First-principles data

r2SCAN+rVV10//rev-vdW-DF2 run on the reaction Mo(CH2CHCH2)* + O* → Mo* + CH2CH(CH2)O* on Mo(110) (remark: the same calculation in rev-vdW-DF2 missed its lab check; only an estimate, as no saddle converged) finished: activation barrier with respect to the separately adsorbed reactants = 2.08 eV
r2SCAN+rVV10//rev-vdW-DF2 run on O*-assisted conversion of Ni(acac)2* to Ni(CH3C(O)CHC(CH2)O)(acac)* + OH* on Ni(111), acac: acetylacetonate (remark: the same calculation in rev-vdW-DF2 missed its lab check; its magnetic state may differ from rev-vdW-DF2's; the barrier may be too low, as DFT didn't follow the whole path) finished: activation barrier with respect to the separately adsorbed reactants = 0.44 eV
optB88-vdW//rev-vdW-DF2 run on reaction Rh(acac)(CO)2* + O* → Rh(CH3C(O)CHC(CH2)O)(CO)2* + OH* on Rh(111) precovered with 7.6 O per nm², 1.57 nm² cell, acac: acetylacetonate (remark: the same calculation in rev-vdW-DF2 missed its lab check on clean surfaces' barriers; the layer rearranges into a higher form than its reference, and a lower one may exist; the search may have missed a lower arrangement of the layer) finished: activation barrier with respect to the separately adsorbed reactants = 1.00 eV
rev-vdW-DF2 run on reaction of adsorbed Al(CH3)2BrCl with adsorbed TiBr3 to give adsorbed Ti(CH3)Br3 and adsorbed Al(CH3)BrCl on Al-terminated γ-TiAl(110) (remark: this method missed its lab check; only an estimate, as no saddle converged; further bonds break past the saddle) finished: activation barrier with respect to the separately adsorbed reactants = 0.78 eV
r2SCAN+rVV10//rev-vdW-DF2 run on reaction Sc(MeCp)3* + H* → Sc(MeCp)2* + MeCpH* on Al/Sc-terminated Al3Sc(111), MeCpH: 1-methylcyclopentadiene (remark: the same calculation in rev-vdW-DF2 missed its lab check; the saddle is only one stage's, and another may be higher; DFT didn't follow the whole path) finished: activation barrier with respect to the separately adsorbed reactants = 1.41 eV
optB88-vdW//rev-vdW-DF2 run on the reaction AlH(CH3)2Cl* + Cu* → Al(CH3)2Cl* + CuH* on Al-terminated θ-CuAl2(001) (remark: the same calculation in rev-vdW-DF2 missed its lab check; an adsorbate has partly split; the surface itself rearranges) finished: activation barrier with respect to the separately adsorbed reactants = 0.52 eV
r2SCAN+rVV10//rev-vdW-DF2 run on *CH2CHCHCH + *O → *CHCHCHCH + *OH on Ru(0001) (remark: the same calculation in rev-vdW-DF2 missed its lab check) finished: activation barrier with respect to the separately adsorbed reactants = 1.66 eV
r2SCAN+rVV10//rev-vdW-DF2 run on the reaction WO2Cl2* + Si* → WO2Cl* + SiCl* on W(110) (remark: the same calculation in rev-vdW-DF2 missed its lab check; a pose with a barely broken bond is lower) finished: activation barrier with respect to the separately adsorbed reactants = 0.67 eV
RPBE//rev-vdW-DF2 run on *CH3C(O)CHC(O)CH2O + *O → *CH3C(O)CHC(O)CHO + *OH on Cu(111) finished: activation barrier with respect to the separately adsorbed reactants = 0.68 eV
RPBE//rev-vdW-DF2 run on reaction MoF5* + SiH3* → MoF4* + SiH3F* on Si-terminated hexagonal MoSi2(10-11) (remark: the surface itself rearranges; the barrier may be too low, as DFT didn't follow the whole path) finished: activation barrier with respect to the separately adsorbed reactants = 0.90 eV
optB88-vdW//rev-vdW-DF2 run on reaction Hf(N(CH3)2)(NH)* + H* → Hf(NH)* + HN(CH3)2* on Hf/N-terminated HfN(100) (remark: the same calculation in rev-vdW-DF2 missed its lab check; the program warned about an electronic state; the saddle is only one stage's, and another may be higher; DFT didn't follow the whole path) finished: activation barrier with respect to the separately adsorbed reactants = 2.42 eV
RPBE//rev-vdW-DF2 run on reaction RuCp2* + H* → Ru(Cp)* + CpH* on Al-terminated RuAl(100) (remark: the path may rise further; only an estimate, as no saddle converged) finished: activation barrier with respect to the separately adsorbed reactants = 2.20 eV
RPBE//rev-vdW-DF2 run on Langmuir–Hinshelwood step NH3* + F* → NH2* + HF* on the (111) surface of Ir precovered with 13.6 F per nm², 1.03 nm² cell (remark: only an estimate, as no saddle converged) finished: activation barrier with respect to the separately adsorbed reactants = 1.25 eV, coverage-induced shift of the transition-state energy from its clean-surface value, both relative to the gas phase = -0.66 eV
r2SCAN+rVV10//rev-vdW-DF2 run on the reaction CH2CO* + O* → CHCO* + OH* on Co(0001) (remark: the same calculation in rev-vdW-DF2 missed its lab check) finished: activation barrier with respect to the separately adsorbed reactants = 0.97 eV
RPBE//rev-vdW-DF2 run on surface step WOF4* + SiCl3* → WOF3* + SiCl3F* on the silicon-terminated (112) face of tetragonal WSi2 (remark: further bonds break past the saddle) finished: activation barrier with respect to the separately adsorbed reactants = 1.33 eV
r2SCAN+rVV10//rev-vdW-DF2 run on the reaction TiNBr* + H* → TiN* + HBr* on N/Ti-terminated TiN(100) (remark: the same calculation in rev-vdW-DF2 missed its lab check; freeing the products takes more than this barrier; only an estimate, as no saddle converged; a reactant or product has no intact minimum) finished: activation barrier with respect to the separately adsorbed reactants = 2.48 eV